Q: What does r2SCAN+rVV10 give for CsZnAs (P6₃/mmc)?
A: The volume per atom is 30 Å^3/atom.

Task: estimate the r2SCAN result for Eu₂CdAs₂ (Cmc2₁).
Answer: ρ 6.89 g/cc, formation energy ΔE_cp relative to the most competing phases -11 meV atom⁻¹, E_coh 3.38 eV/atom and N(E_F) 0.07 per eV per atom

Task: estimate the HSE06 result for LiBa4B3N6 (R3m).
Answer: calculated direct gap E_g^dir 3.80 eV

Task: estimate the HSE06 result for KNaTiO₃ (C2/c).
Answer: volume per atom 14 Å^3/atom

Q: What does r2SCAN give for Ru₂ZrSn (Fm3̄m)?
A: The volume per atom is 17 Å^3/atom.

Task: estimate the r2SCAN+rVV10 result for VTcI₆ (Fdd2).
Answer: maximum magnetic moment on an individual atom 2.36 μB, magnetic polarization J 0.00 T and magnetic energy difference ΔE = E_other − E_FM (lowest-energy other order) -153.9 meV per magnetic atom

Task: estimate the PBE result for VMoN2 (P-6m2).
Answer: volume per atom 9 Å^3/atom

Q: What does PBEsol+DMFT at 600 K, paramagnetic give for Ca₃Cu₂O₄Br₂ (I4/mmm) (double counting: following, kelvin: 600)?
A: The long-lived local magnetic moment (DMFT) is 0.8 μB and the maximum DMFT instantaneous local moment √⟨m_z²⟩ is 0.91 μB.

Task: estimate the r2SCAN+U result for LiCr₇O₈ (Immm) (remark: the magnetic order is undecided).
Answer: net spin moment 0.2 Bohr magnetons per atom

Q: What does r2SCAN give for NbV₂B₆ (P6/mmm)?
A: The volume per atom is 8 Å^3/atom.

Task: estimate the r2SCAN result for U₂O₂Cl₅ (C2/m).
Answer: volume per atom 27 Å^3/atom

Q: What does PBE give for SrCa (Pm3̄m)?
A: The volume per atom is 48 Å^3/atom.

Task: estimate the r2SCAN result for CuBe2 (Fd-3m).
Answer: ρ 5.11 g/cc, formation energy ΔE_cp relative to the most competing phases -32 meV atom⁻¹, E_coh 3.98 eV/atom and N(E_F) 0.14 per eV per atom

In experiments on NiMnF6 (phase not stated), the saturation moment per atom is 0.569 μB (4.2 K).
Task: estimate the r2SCAN+U result for NiMnF₆ (C2/m).
Answer: net spin moment 0.6 Bohr magnetons per atom

Q: What does r2SCAN+U give for LiCuCoF6 (Pc)?
A: The calculated energy band gap is 1.5 eV.

Task: estimate the r2SCAN result for Ca4Gd3At17 (C2/m) (remark: the magnetic order is undecided).
Answer: maximum magnetic moment on an individual atom 7.03 μB and magnetic polarization J 0.07 T